the reaction CCHCHCHC* → CHCHCHC* + C* on Ir(111) precovered with 3.9 N per nm², 1.03 nm² cell
functional: RPBE//rev-vdW-DF2
remark: the barrier may be too high, as the path starts above the reactants' lowest state; the saddle has no imaginary mode on a rigid slab; the layer rearranges into a higher form than its reference, and a lower one may exist
activation barrier from the adsorbed reactant: 1.90 eV
reverse activation barrier from the separately adsorbed products: 0.46 eV
energy of the transition state less that on the clean surface, both relative to the gas: 0.94 eV

amorphous InGaZnO4 with 6.9 OH per nm², band of the antisymmetric deformation of CH3 bonded to Sn (4 modes per cell) at the reacting site after the step O-SnMe3* + H2O → O-SnMe2(OH)* + CH4 (earlier: SnMe4 binds at O-H and loses Me as CH4), 1.2 nm² cell
functional: rev-vdW-DF2
remark: such values missed their lab check in r2SCAN+rVV10; one small patch, and a learned potential made the glass; the product may have lower forms
harmonic wavenumber (intensity-weighted mean): 1400 cm-1